At the RPBE//rev-vdW-DF2 level, CH3 on Cp-precovered Ru(0001) (1.3 Cp/nm²) (1.59 nm² cell) (remark: the same calculation in rev-vdW-DF2 missed its lab check on clean surfaces; the clean surface's cell may differ in width) shows a change in adsorbate binding energy from the clean surface (positive = weakened, negative = strengthened) of 0.12 eV.